Computed values

Calculations on the (101) surface of orthorhombic GdIrGe in Pnma with r2SCAN meta-GGA yield a surface energy of 1.13 J m-2.
With r2SCAN meta-GGA, we obtain for the (001) surface of tetragonal Ge2BP in I-42d a surface energy of 1.32 J m-2.